Computed values

With LDA, we obtain for a sheet of CuI (P3m1) (1 layer) a conduction band minimum below the vacuum level of 3.03 eV. When CuI (F-43m) is measured, the electron affinity is 3 eV.
Calculations on an ordered Ge0.5Si0.5O2(010) slab (Cmmm) (12.3 Å film) with HSE06@PBE yield a conduction band minimum below the vacuum level of 4.90 eV.
With GGA-PBEsol, we obtain for an ordered PbS0.6Te0.4(11-20) slab (R-3m) (4.3 Å film) a conduction band minimum below the vacuum level of 3.29 eV.
With r²SCAN, we obtain for a diamond-cubic germanium(110) slab (10.2 Å film, hydrogen-capped) a conduction band minimum below the vacuum level of 3.43 eV.
With GGA-PBE, we obtain for a zinc blende gallium antimonide(110) slab (4.4 Å film) a conduction band minimum below the vacuum level of 3.90 eV. In the lab, it shows an electron affinity of 4.06 eV (single crystal, (110) face, photoelectric threshold minus gap).
Calculations on a Si5C3Ge2(100) slab (C2) (15.3 Å film) with GGA-PBEsol yield a conduction band minimum below the vacuum level of 4.34 eV.
Calculations on an ordered Hf0.5Ti0.5O2(010) slab (P21/m) (7.7 Å film) with PBEsol+U yield a conduction band minimum below the vacuum level of 3.29 eV.
Calculations on a sodium yttrium oxide(11-20) slab (R-3m) (5.1 Å film) with LDA yield a conduction band minimum below the vacuum level of 2.30 eV.
Calculations on an ordered Hg0.8Zn0.2Se(11-20) slab (R3m) (8.5 Å film) with LAK yield a conduction band minimum below the vacuum level of 4.48 eV.
With rVV10, we obtain for a wurtzite cadmium selenide(10-10) slab (14.8 Å film) a conduction band minimum below the vacuum level of 4.73 eV. When CdSe (P63mc) is measured, the electron affinity is 4.95 eV (approximate value).
With PBE+D3, we obtain for an orthorhombic cadmium stannate(010) slab (15.2 Å film) a conduction band minimum below the vacuum level of 5.36 eV.
With PBE+D3(BJ), we obtain for a NaBaBi(10-10) slab (P-62m) (14.8 Å film) a conduction band minimum below the vacuum level of 2.29 eV.
With GGA-PBEsol, we obtain for a MgZn2S3(010) slab (Cc) (17.2 Å film) a conduction band minimum below the vacuum level of 3.01 eV.
With RPBE, we obtain for an Al2GaAs3(010) slab (Imm2) (12.2 Å film) a conduction band minimum below the vacuum level of 3.85 eV.
Calculations on a 2D slab of 1T-platinum diselenide (P-3m1) (1 layer) with MS2 yield a conduction band minimum below the vacuum level of 4.32 eV.
With GGA-PBEsol, we obtain for the (11-20) surface of AlGaMgO4 (R3m) (6.3 Å film) a conduction band minimum below the vacuum level of 3.61 eV.
With HSE06@PBE, we obtain for the (11-20) surface of GaAlP2 (R3m) (3.9 Å film) a conduction band minimum below the vacuum level of 3.46 eV.
With LDA, we obtain for a ZnBi(010) slab (Pbca) (7.9 Å film) a conduction band minimum below the vacuum level of 4.35 eV.
With r²SCAN, we obtain for an ordered In0.5Al0.5BSb2(010) slab (Cm) (4.0 Å film) a conduction band minimum below the vacuum level of 4.09 eV.
Calculations on the (11-20) surface of InGaAsSb (R3m) (4.3 Å film) with RPBE yield a conduction band minimum below the vacuum level of 3.25 eV.
Calculations on a Zn3SSeTe(11-20) slab (P3m1) (4.1 Å film) with GGA-PBE yield a conduction band minimum below the vacuum level of 3.25 eV.
Calculations on a 2D slab of LiCuHf2Se5 (Cmcm) (2 layers) with PBE+D3(BJ) yield a conduction band minimum below the vacuum level of 4.24 eV.
With LDA, we obtain for a chalcopyrite copper gallium diselenide(110) slab (7.8 Å film) a conduction band minimum below the vacuum level of 4.23 eV. When CuGaSe2 (I-42d) is measured, the electron affinity is 4 eV.
With HSE, we obtain for a slab cut parallel to the (110) plane of calcium telluride (about 9 Å thick, with Zn for the outermost Ca) (remark: doubtful: the step to a band edge, which was taken from another method's bands, may not hold here) a conduction band minimum below the vacuum level of 5.23 eV.